Simulation summary

* Y₂Rh₄IrB₄ (Fmmm, no. 69): DFT (r2SCAN) volume 13.5 Å³/atom
* Ni₄Zn₅Ga (C2/m, no. 12): DFT (r2SCAN) volume 13.0 Å³/atom
* Tl₂HfBr₅Cl (I4mm, no. 107): r2SCAN+rVV10 volume 30.6 Å³/atom
* C₂₆H₂₆Br₂CuN₆O₂S₂ (P1̄, no. 2): r2SCAN+rVV10 volume 10.1 Å³/atom